Calculated properties

Q: What does HSE06-D3(BJ)//r²SCAN+rVV10 give for a neutral Cd atom on Ga's site in clean GaAs(111)B-2×2 (1.66 nm² cell) (remark: r2SCAN+rVV10 missed its lab check; its electronic state is in doubt)?
A: The energy change on moving the atom from the sixth layer to the second layer is -0.17 eV.